## non-crystalline In-Zn oxide of metal composition In:Zn = 1:3, 81 O atoms, defect-free, melt-quenched sample 6
DFT (r2SCAN) results
remark: such values missed their lab check; a learned potential made the glass
absolute oxygen-17 quadrupolar coupling C_Q averaged over all oxygen atoms: 2.52 MHz
mean abs(C_Q) of ¹⁷O (10 sites, O–metal CN = 3): 3.67 MHz
mean abs(C_Q) of ¹⁷O (71 sites, O–metal CN = 4): 2.36 MHz

## amorphous In₂O₃ (a-In₂O₃), 108 O atoms, defect-free, melt-quenched sample 5
DFT (r2SCAN) results
remark: such values missed their lab check; a learned potential made the glass
absolute oxygen-17 quadrupolar coupling C_Q averaged over all oxygen atoms: 2.92 MHz
mean abs(C_Q) of ¹⁷O (30 sites, O–metal CN = 3): 4.52 MHz
mean abs(C_Q) of ¹⁷O (76 sites, O–metal CN = 4): 2.30 MHz

## non-crystalline In-Zn oxide of metal composition In:Zn = 1:2, 84 O atoms, defect-free, melt-quenched sample 5
DFT (r2SCAN) results
remark: such values missed their lab check; a learned potential made the glass
absolute oxygen-17 quadrupolar coupling C_Q averaged over all oxygen atoms: 2.55 MHz
mean abs(C_Q) of ¹⁷O (9 sites, O–metal CN = 3): 4.13 MHz
mean abs(C_Q) of ¹⁷O (73 sites, O–metal CN = 4): 2.37 MHz